Calculated properties

Within r²SCAN, cubic Sn$_6$TiO$_8$ (F$\bar{4}$3m, #216) is found to have a compression modulus of 34 GPa.